* Eu2Ta2O7Cl2 [C2/m]: DFT-r2SCAN computed smallest valence-to-conduction band separation at the same k-point 0.42 eV, computed SOC-corrected band gap 0.40 eV
* triclinic C16H22O2 [P-1, no. 2]: DFT-HSE06 computed smallest valence-to-conduction band separation at the same k-point 5.16 eV, computed SOC-corrected band gap 5.16 eV
* cubic Ra2GdSbO6 [Fm-3m, no. 225]: DFT-HSE06 computed smallest valence-to-conduction band separation at the same k-point 5.25 eV, computed SOC-corrected band gap 5.26 eV
* Ba(SCN)Cl·H2O [Pnma]: DFT-HSE06 computed smallest valence-to-conduction band separation at the same k-point 6.21 eV, computed SOC-corrected band gap 6.13 eV
* monoclinic RbTl2PuBr6 [P21/c, no. 14]: r2SCAN+U computed smallest valence-to-conduction band separation at the same k-point 2.02 eV, computed SOC-corrected band gap 1.80 eV
* cubic Sr2ZrRuO6 [Fm-3m, no. 225]: DFT-HSE06 computed smallest valence-to-conduction band separation at the same k-point 1.71 eV
* NaCu3O2 [Ibam]: DFT-HSE06 computed smallest valence-to-conduction band separation at the same k-point 2.31 eV, computed SOC-corrected band gap 2.28 eV
* monoclinic Sr2Zn(OH)6 [P21/c, no. 14]: DFT-HSE06 computed smallest valence-to-conduction band separation at the same k-point 5.46 eV, computed SOC-corrected band gap 5.46 eV
* rhombohedral Ba3AgUS6 [R-3c, no. 167]: DFT-HSE06 computed smallest valence-to-conduction band separation at the same k-point 2.37 eV
* CsMn5S8 [P1]: DFT-HSE06 computed smallest valence-to-conduction band separation at the same k-point 1.06 eV
* Rb3Y3NpO8 [R-3m]: DFT-HSE06 computed smallest valence-to-conduction band separation at the same k-point 3.24 eV
* rhombohedral BaCdSbI [R-3m, no. 166]: DFT-HSE06 computed smallest valence-to-conduction band separation at the same k-point 0.74 eV, computed SOC-corrected band gap 0.52 eV, computed direct band gap with SOC 0.52 eV